Simulation summary

r2SCAN+rVV10 gives RbScF4 (rubidium scandium fluoride) [Pmmn, #59] an E_f of -3.91 eV/atom.
DFT (PBE) predicts that Co3Al2Si (cobalt aluminum silicide) [P-3m1, #164] has an E_f of -0.57 eV/atom.
r2SCAN+U gives K2CrCl4F2 [C2/m, #12] an E_f of -2.06 eV/atom.
r2SCAN+rVV10 gives In2ZrI6 (indium zirconium iodide) [P21/c, #14] an E_f of -0.84 eV/atom.
DFT (r2SCAN) predicts that Ca2VSbO6 [Cmc21, #36] has an E_f of -2.72 eV/atom.
r2SCAN+U gives K2CuFeO4 (potassium copper iron oxide) [R-3m, #166] an E_f of -1.36 eV/atom.
r2SCAN+rVV10 gives Na2CaCl4 (sodium calcium chloride) [P4122, #91] (non-spin-polarized) an E_f of -2.40 eV/atom.
r2SCAN+U gives BaMnO(PO4) [C2/m, #12] an E_f of -2.66 eV/atom.
HSE06+D3 predicts that As2Se2S [Pmn21, #31] has an E_f of -0.08 eV/atom.
r2SCAN+rVV10 gives Rb2BaCr2O8 (rubidium barium chromium oxide) [R-3m, #166] an E_f of -2.41 eV/atom.
DFT (r2SCAN) gives OsNF5 [P-1, #2] an E_f of -1.59 eV/atom.
r2SCAN+rVV10 gives MnTa3S6 (manganese tantalum sulfide) [P6322, #182] an E_f of -1.29 eV/atom.